First-principles data

Compound, Space group, System, Functional, Remark, Substitution energy [eV]
tetragonal Ru2CoNiAl4, P4/mmm, "Mn_Ru (site 1 of 2), 1 of 8 replaced", DFT (PBEsol), -, 1.37
rhombohedral Zr3O, R-3c, "Sn_Zr, 1 of 24 replaced", PET-OMat-S (machine-learned potential), -, 0.51
BaFe2Al9, P6/mmm, "Mn substituting for Fe, 1 in 4", LAK, doubtful: it includes the strain energy of another functional's geometry, -0.28
In5P2As3, F222, "Sn substituting for As (site 2 of 2), 1 in 9", r2SCAN meta-GGA, -, 1.74
orthorhombic Zr2Pt2AlBi, Fdd2, "Au_Pt, 1 of 8 replaced", MACE-MPA-0 (machine-learned potential), -, 1.51
monoclinic Pb7S4Se3, C2/m, "As_Se (site 2 of 2), 1 of 9 replaced", r2SCAN meta-GGA, -, 1.86
tetragonal YAlGe, I4/mmm, "La_Y, 1 of 10 replaced", r²SCAN+SOC, doubtful: it includes the strain energy of another functional's geometry, 0.27
monoclinic MgZn7Se2Te6, Cm, "B replacing Zn (site 6 of 7), 1 in every 14 substituted", r2SCAN meta-GGA, -, 3.89
cubic V7Ru, Im-3m, "Mn_V (next to 8 V), 1 of 28 replaced", r²SCAN+rVV10, doubtful: it includes the strain energy of another functional's geometry, -0.30
FeAl5, I4/mcm, "In substituting for Al (2-fold site), 1 in 40", HSE06 hybrid DFT, -, 1.01
rhombohedral La6RuIr2Rh, R3, "Y_La (site 2 of 2), 1 of 18 replaced", HSE06 hybrid DFT, -, -0.04
NiIn6, P4/mmm, "Cd substituting for In (site 3 of 3), 1 in 24", DFT (PBEsol), "doubtful: the cells may differ in a second way, such as a distortion that only some of them made, so their differences needn't come from the stated change", 0.06
rhombohedral BaSb2Al2O7, R32, "Ga_Al, 1 of 8 replaced", PET-OMat-S+D3(BJ) (machine-learned potential), -, 3.01
Ti3IrCo2, P-3m1, "Ni substituting for Co (site 2 of 3), 1 in 12", DFT (PBEsol), -, 0.00
rhombohedral Hf8CN4, R-3m, "As_N (site 2 of 2), 1 of 8 replaced", SevenNet-0 (machine-learned potential), -, 4.38
tetragonal CuCo2Te4, I41/amd, "Sb_Te, 1 of 16 replaced", MACE-MPA-0 (machine-learned potential), -, 0.36
monoclinic Co3Se4O10Cl2, C2/m, "In_Co (site 1 of 2), 1 of 6 replaced", r²SCAN+rVV10, doubtful: it includes the strain energy of another functional's geometry, -0.19
alpha-TiAu, -, "Mo_Au, 1 of 16 replaced", PET-OMat-S (machine-learned potential), -, 1.85
In4AlAsSb4, Imm2, "Ge substituting for Sb (site 2 of 4), 1 in 12", PET-OMAD-S+D3(BJ) (machine-learned potential), -, 0.60
monoclinic W4S7Te, Pm, "P_S (site 7 of 7), 1 of 28 replaced", r²SCAN+SOC, doubtful: it includes the strain energy of another functional's geometry, 1.83
orthorhombic W2MoVS8, Imm2, "P_S (site 3 of 4), 1 of 16 replaced", r²SCAN+D3(BJ), -, 2.03
A15 Mo3Ge, Pm-3n, "Fe substituting for Ge, 1 in 8", DFT (PBEsol), -, 1.02
tetragonal PtPdAgGa, P4mm, "Al_Ga, 1 of 8 replaced", DFT (PBEsol), -, -0.80
TiAl2, I41/amd, "Hg substituting for Al (next to 6 Al and 6 Ti), 1 in 16", DFT-LDA, doubtful: it includes the strain energy of another functional's geometry, 0.10
rhombohedral Cd3ZnSe3Te, R3m, "Cl_Te, 1 of 4 replaced", DFT (PBEsol), -, -0.07
La3NbO7, Cmcm, "Ir substituting for Nb, 1 in 4", MACE-MPA-0+D3(BJ) (machine-learned potential), -, 6.95
cubic CaSiO3 perovskite, Pm-3m, "Ru substituting for Si, 1 in 7", HSE06 hybrid DFT, doubtful: it includes the strain energy of another functional's geometry, 6.12
trigonal Hf2TaS4Se2, P-3m1, "Cl_S (site 2 of 2), 1 of 16 replaced", r2SCAN meta-GGA, doubtful: it includes the strain energy of another functional's geometry, 0.10
tetragonal HfSiC2, P-4m2, "Sb_Si, 1 of 8 replaced", DFT (PBEsol), -, 2.05
α-Sn, Fd-3m, "Co substituting for Sn, 1 in 32", r2SCAN meta-GGA, -, 1.90
cubic KNaTa2O6, Fm-3m, "Cs_K, 1 of 4 replaced", SevenNet-l3i5 (machine-learned potential), -, 1.57
cubic spinel zinc gallate, -, "Zr_Ga, 1 of 8 replaced", rev-vdW-DF2, doubtful: it includes the strain energy of another functional's geometry, -2.22